First-principles data

DFT (PBEsol) predicts that the (010) SrCuMnSe<sub>3</sub> surface in P2<sub>1</sub>/m, No. 11 (5.9 Å film) has a surface energy γ of 0.55 J/m2. HSE06 hybrid DFT gives the (010) Ru<sub>2</sub>Co<sub>2</sub>NiAl<sub>5</sub> surface in Amm2, No. 38 (8.1 Å film) (remark: doubtful: it includes the strain energy of another functional's geometry) a surface energy γ of 2.17 J/m2. r2SCAN meta-GGA predicts that the (101) surface of TaNb4Mn5 in P4/mmm (11.9 Å film) has a mean density of states in a window of roughly ±0.2 eV centred on E<sub>F</sub> of 0.584 states/eV per atom. r2SCAN+D3(BJ)+SOC gives a neutral Sb self-interstitial (Sb<sub>i</sub>) in Ca<sub>2</sub>MgPd<sub>3</sub>Sb<sub>4</sub> in P-4m2, No. 115 (30-atom cell, from the pure elements) (remark: doubtful: it includes the strain energy of another functional's geometry) an E<sub>form</sub> of 1.48 eV. HSE06 hybrid DFT predicts that a neutral missing In atom (v<sub>In</sub>) in InMn<sub>2</sub>GaO<sub>6</sub> in R3, No. 146 (40-atom cell, from the pure elements) (remark: doubtful: it includes the strain energy of another functional's geometry) has an E<sub>form</sub> of 5.11 eV. mBEEF predicts that a Ta atom occupying a Nb lattice site (Ta<sub>Nb</sub>) in Hf<sub>3</sub>NbN<sub>4</sub> in R-3m, No. 166 (1 in 4) has a mean density of states in a window of roughly ±0.4 eV centred on E<sub>F</sub> of 0.315 states/eV per atom. HISS predicts that a thin film exposing the (11-20) face of silver indium selenide (AgInSe<sub>2</sub>) (about 9 Å thick (on the ordered crystal's own axes)) has a calculated minimum direct band gap of 1.796 eV. r2SCAN meta-GGA predicts that a neutral Ti-on-Pt antisite (site 3 of 3) in Ti4CoPt3Si4 in Pm (24-atom cell) has an average outward breathing displacement of the defect's nearest neighbours of -0.007 Å and a maximum displacement of a host atom from its unrelaxed position of 0.122 Å. DFT (PBEsol) gives the (010) RbC surface in Pnma, No. 62 (9.4 Å film) a surface energy γ of 0.25 J/m2. HSEsol gives Ba<sub>3</sub>Ca in P-6m2, No. 187 a calculated bandgap of 0.00 eV. DFT (PBEsol) gives a Sn atom occupying a Ga lattice site (Sn<sub>Ga</sub>) (12-fold site) in Y<sub>4</sub>PtGa<sub>12</sub> in Im-3m, No. 229 (1 in 24) (remark: doubtful) a mean density of states in a window of roughly ±0.4 eV centred on E<sub>F</sub> of 0.296 states/eV per atom. HSE06 hybrid DFT gives the (110) BaSnNb<sub>2</sub>O<sub>8</sub> surface in C2/m, No. 12 (10.0 Å film) a calculated minimum direct band gap of 5.426 eV.